DFT results

1. trigonal Al2Cu3RhHf2 (P3m1, #156): r2SCAN+rVV10 theoretical bandgap energy 0.00 eV
2. trigonal Ti3S4SeTe (P3m1, #156): LAK theoretical bandgap energy 0.00 eV
3. trigonal PdRbCsSi2 (P3m1, #156): SevenNet-0 (machine-learned potential) cell volume per atom 42.8 Å³/atom
4. Y3RhAgPdGa3 (P-6), -1.5% uniaxial strain along [11-20]: HSE06 electronic DOS in a window of about ±0.2 eV centered on the Fermi energy 0.666 states/eV per atom, total energy per atom referenced to zero strain 1.014 meV per atom, applied uniaxial stress (σ > 0 for tension) -0.762 GPa
5. monoclinic Bi6PtFe (C2/m, #12), lattice fixed to that of FePtSb6: r²SCAN mean distance to the closest neighbouring atom 2.546 Å, mean first-shell distance at the Bi site 2.768 Å
6. orthorhombic BAsH5Br (Cmc21, #36): HSE12 theoretical bandgap energy 6.29 eV
7. tetragonal Al4Co2RhRu (I4/mmm, #139): optB88-vdW theoretical bandgap energy 0.00 eV
8. rhombohedral Al2Co5V (R-3m, #166): PBEsol+DMFT highest long-lived on-site d-electron moment in the paramagnetic (PM) phase 1.437 μB, instantaneous d-shell moment (maximum over sites) 1.797 μB, quasiparticle mass enhancement 3.570
9. rhombohedral In4HgSb4Se (R3m, #160), lattice fixed to that of HgIn4Sb4S: HSE06 theoretical min. direct gap 0.235 eV
10. rhombohedral Ru3VNbSi2 (R3m, #160), +1% (0001) biaxial strain: r²SCAN cell volume per atom 14.7 Å³/atom
11. tetragonal Pt2HfY (P4/mmm, #123): HSE12s theoretical bandgap energy 0.00 eV
12. monoclinic W2S3 (P21/m, #11), +1% biaxial strain parallel to (001), zero out-of-plane strain: r²SCAN theoretical bandgap energy 0.00 eV